At the revPBE level, Ba2WTeO8 [I-4] (remark: doubtful: it includes the strain energy of another functional's geometry) shows a ΔE_mix vs. I41/a BaWO4 and I41/a BaTeO4 of 0.478 meV atom⁻¹.